r2SCAN+rVV10 predicts that C6H4N3NaO3S (P21/c) has an EFG V<sub>zz</sub> (Na) of 0.34 ×10²¹ V/m², a Na quadrupolar asymmetry parameter η<sub>Q</sub> of 0.04, a modulus of the sodium nuclear quadrupole coupling e²Qq/h of 0.847 MHz, a frequency of the uppermost Na NQR line of 0.424 MHz, an EFG V<sub>zz</sub> (S) of -1.63 ×10²¹ V/m² and a S quadrupolar asymmetry parameter η<sub>Q</sub> of 0.85. DFT (r2SCAN) predicts that Ca<sub>3</sub>Co<sub>4</sub>Ga<sub>4</sub> (I-43m) has an average net Bader charge per Ca atom of 1.36 e, an average net Bader charge per Co atom of -0.46 e and an average net Bader charge per Ga atom of -0.55 e. r2SCAN+rVV10 predicts that IOCl (P2<sub>1</sub>/c) has an effective mass of electrons of 1.00 m0. DFT (r2SCAN) predicts that NiIrZn (C2/m) has a reflectance at 450 nm of 56 %, a reflectance at 550 nm of 62 %, a reflectance at 633 nm of 65 % and a reflectance at 650 nm of 66 %. hybrid DFT (HSE06) gives MnFeO(BO<sub>3</sub>) (Pnma) a calculated smallest direct gap of 1.52 eV. DFT (r2SCAN) gives Y<sub>3</sub>Pt<sub>4</sub>Ge<sub>6</sub> (P2<sub>1</sub>/m) a ΔH<sub>f</sub> of -0.94 eV atom⁻¹. DFT (r2SCAN) predicts that Sr<sub>2</sub>Ag (C2/m) has a B<sub>0</sub> of 19 GPa. r2SCAN+U+rVV10 shifted to the HSE06 gap predicts that TlFe<sub>2</sub>Cl<sub>8</sub> (C2/m) has a n<sub>b</sub>(589 nm) of 2.05, a RI at 589 nm (39° from the c axis) of 2.93 and a real part of the refractive index at 589 nm with the electric field 28° off the a axis of 3.41.